In$_2$Ca$_3$As$_4$ [Pnnm], at a temperature of 300 K / r²SCAN+rVV10 / cutoff frequency for 50% of the phonon heat transport 43 cm-1 / cutoff frequency for 90% of the phonon heat transport 156 cm-1
palladium(II) selenite [C2/m], at a temperature of 300 K / r²SCAN+rVV10 / cutoff frequency for 50% of the phonon heat transport 50 cm-1 / cutoff frequency for 90% of the phonon heat transport 207 cm-1
MgSrBaSb$_2$ [Cmc2$_1$], at a temperature of 300 K / r²SCAN+rVV10 / cutoff frequency for 50% of the phonon heat transport 36 cm-1 / cutoff frequency for 90% of the phonon heat transport 87 cm-1
GaCd$_2$AgTe$_4$ [I$\bar{4}$2m], at a temperature of 300 K / r²SCAN+rVV10 / cutoff frequency for 50% of the phonon heat transport 21 cm-1 / cutoff frequency for 90% of the phonon heat transport 61 cm-1
Ga7AlSb8 [F-43m], at 600 K / r²SCAN+rVV10 / cutoff frequency for 50% of the phonon heat transport 32 cm-1 / cutoff frequency for 90% of the phonon heat transport 71 cm-1
Ba2MgSi2O7 [P-421m], at 300 K / r²SCAN / cutoff frequency for 50% of the phonon heat transport 45 cm-1 / cutoff frequency for 90% of the phonon heat transport 296 cm-1
Gd2OSe2 [Pnma], at 300 K / r²SCAN / cutoff frequency for 50% of the phonon heat transport 41 cm-1 / cutoff frequency for 90% of the phonon heat transport 137 cm-1
lanthanum oxytelluride [P6$_3$/mmc], at a temperature of 600 K / r²SCAN / cutoff frequency for 50% of the phonon heat transport 59 cm-1 / cutoff frequency for 90% of the phonon heat transport 110 cm-1